1. NbRh₂ [Cmcm, #63]: DFT (r2SCAN) volume 15.0 Å³/atom